Compound, Space group, System, Theory, Volume [Å³ per atom]
GaIn₄AsP₄, "Imm2, no. 44", -, LDA, 24.3
Sn₂GePb₅, "Pm, no. 6", biaxially strained by +4.5% in the (001) plane, r2SCAN, 40.0